Simulation summary

a-InGaZnO$_4$ model prepared by cooling at 3 K/ps, Zn atom (bonded to 5 O; 3.76 Å from the defect) at an O vacancy holding one H (charge -1; as H on metal; the missing O was bonded to 2 Ga and 2 Zn; nearest metals Zn at 1.3 Å, Zn at 1.6 Å, Ga at 2.3 Å, In at 2.8 Å and Ga at 3.2 Å) / LAK on r²SCAN geometries (remark: such values missed their lab check; a learned potential made the glass; it may ionize in a larger cell; metals trap two of the electrons, and in HSE06 such forms are almost never as stable as charge +1) / C_Q (e²qQ/h) of ⁶⁷Zn: 13.0 MHz
amorphous multicomponent oxide with In, Ga and Zn cations in a mole ratio of 1:1:4, Zn atom (bonded to 4 O; to 5 O without the defect; 2.59 Å from the defect) at interstitial H (charge -1; as a hydroxyl; nearest metals Zn at 2.4 Å, Zn at 2.6 Å, Zn at 2.6 Å, Ga at 2.7 Å and In at 2.7 Å) / r2SCAN meta-GGA (remark: such values missed their lab check; a learned potential made the glass; the structure isn't a minimum in HSE06; it may ionize in a larger cell; metals trap two of the electrons, and in HSE06 such forms are almost never as stable as charge +1) / C_Q (e²qQ/h) of ⁶⁷Zn: 28.2 MHz / quadrupole asymmetry parameter η: 0.35
amorphous multicomponent oxide with In, Ga and Zn cations in a mole ratio of 3:1:2, Zn atom (bonded to 4 O at 1.95 to 2.04 Å), melt-quench model no. 1, without defects / r²SCAN with semicore states (remark: such values missed their lab check; a learned potential made the glass) / C_Q (e²qQ/h) of ⁶⁷Zn: -16.0 MHz
amorphous indium-zinc oxide (1:3 In:Zn), Zn atom (neighbours O at 1.84, 1.89 and 1.97 Å; nearest metal Zn at 2.80 Å; 2.35 Å from the defect) at an O vacancy (charge +2; the missing O was bonded to 2 In and 1 Zn; nearest metals In at 2.3 Å, Zn at 2.3 Å, In at 2.7 Å, Zn at 2.8 Å and Zn at 2.9 Å) / HSE06 on r²SCAN geometries (remark: such values missed their lab check; a learned potential made the glass) / C_Q (e²qQ/h) of ⁶⁷Zn: 53.7 MHz / quadrupole asymmetry parameter η: 0.49
amorphous indium-zinc oxide (1:1 In:Zn), Zn atom (bonded to 4 O; 3.06 Å from the defect) at an O vacancy holding two H (charge +2; as one H on metal and a hydroxyl; the missing O was bonded to 4 In; nearest metals In at 1.9 Å, In at 2.2 Å, In at 2.3 Å, In at 2.3 Å and Zn at 3.5 Å) / r2SCAN meta-GGA (remark: such values missed their lab check; a learned potential made the glass) / C_Q (e²qQ/h) of ⁶⁷Zn: -24.2 MHz / quadrupole asymmetry parameter η: 0.14